Computed values

- single W adatom on Cu-substituted Al(111) (Cu in 1/4 of the top layer): r2SCAN+rVV10 (remark: the adatom is metastable, as it's lower once it enters or rearranges the surface; the added element's arrangement is assumed) nearest-neighbor Al distance at the lowest-energy site 2.53 Å, adsorption height at the most stable site, measured from the clean surface's topmost atom 1.94 Å, absolute value of the Hirshfeld-projected spin moment on the adatom, most stable site 2.89 μ_B